Computed values

A two-dimensional structure of ordered Hf0.75Zr0.25Se2 (space group C2/m) (thickness 1 layer) was studied in r2SCAN+D3(BJ), where its electron affinity equals 5.00 eV.
A slab cut parallel to the (110) plane of lithium iodide (~10 Å thick) was studied in r2SCAN+D3(BJ), where its electron affinity equals 1.68 eV.
Within PBEsol+D3(BJ), a two-dimensional structure of ordered SnS1.5Se0.5 (space group Cm) (thickness 1 layer) (remark: doubtful) is found to have an electron affinity of 5.23 eV.
Within PBE, a two-dimensional structure of O3 S2 Se1 Sn3 (remark: doubtful) is found to have an electron affinity of 5.09 eV.
Within optB88-vdW, the (010) surface of BiInS3 (space group P21/m) (7.7 Å film) is found to have an electron affinity of 3.99 eV.
an ordered Hf0.5Ti0.5O2(010) slab (space group Pc) (film thickness 15.8 Å) was studied in HSE06, where its electron affinity equals 4.12 eV.
Within PBE+D3(BJ), a two-dimensional structure of silicon disulfide (space group P21/c) (thickness 1 layer) is found to have an electron affinity of 3.20 eV.
Within r2SCAN+rVV10, an orthorhombic palladium disulfide(010) slab (film thickness 5.6 Å) is found to have an electron affinity of 4.97 eV.